First-principles data

formula & system & method & remark & C_Q(⁷¹Ga) [MHz] & asymmetry parameter of the nuclear quadrupole interaction \\
\hline
amorphous InGaZnO4 of low density (5.53 g/cm³) & Ga atom (bonded to 4 O; 3.93 Å from the defect) at an O vacancy holding one H (charge -1; as H on metal; the missing O was bonded to 1 In, 1 Ga and 1 Zn; nearest metals Ga at 1.8 Å, Zn at 1.9 Å, In at 2.6 Å, Ga at 2.8 Å and Ga at 3.4 Å) & DFT-r2SCAN & such values missed their lab check; a learned potential made the glass; metals trap two of the electrons, and in HSE06 such forms are almost never as stable as charge +1 & 17.5 & 0.25 \\